Simulation summary

With r2SCAN meta-GGA, we obtain for the (106) surface of MoC in P42mc, No. 105 a surface formation energy of 3.45 J/m^2.
Calculations on ZnAl2S4 in Fd-3m with r2SCAN meta-GGA yield an ionisation energy of a hydrogen-like donor of 61.6 meV, an aB* of a hydrogen-like donor of 11.1 Å and an ε_static (point-charge screening) of 10.5.
Calculations on ZrAl in P4/mmm with r2SCAN meta-GGA yield a magnetic moment per atom of 0.00 μB/atom.
Calculations on GeAs2O7 in P21, No. 4 with r2SCAN+rVV10 yield a theoretical density of 4.31 g/cc, an energy relative to competing phases of 16 meV atom⁻¹ and an atomisation energy per atom of 4.46 eV per atom.
Calculations on a H_i center in zinc-blende GeSi with the study of a defect (r2SCAN+rVV10, against HSE06's band edges) yield a formation energy of the defect with the Fermi level at mid-gap, under growth conditions that favour it of 2.05 eV.
Calculations on BiScO4 in P2/c with HSE06 hybrid DFT yield a calculated electronic band gap of 2.71 eV.
With r2SCAN+U, we obtain for CaFeO4 in I41/a, No. 88 a magnetic moment per atom of 0.00 μB/atom.
Calculations on Pb3MgSe4 in R-3m, No. 166 with HSE06 hybrid DFT yield a calculated lowest direct bandgap of 0.88 eV and a calculated band gap with SOC of 0.30 eV.
With r2SCAN meta-GGA, we obtain for Ca6Zr7Tc(BO3)14 in P1 a mean atomic volume of 11.2 Å³/atom.
With r2SCAN meta-GGA, we obtain for the (111) surface of VReSi4 in Cmmm, No. 65 a surface formation energy of 2.16 J/m^2.
With r2SCAN meta-GGA, we obtain for the (101) surface of La2ZnO4 in I4/mmm, No. 139 a surface formation energy of 0.91 J/m^2.
With r2SCAN meta-GGA, we obtain for the (0001) surface of Zr2RhB5 in R-3m, No. 166 a surface formation energy of 1.79 J/m^2.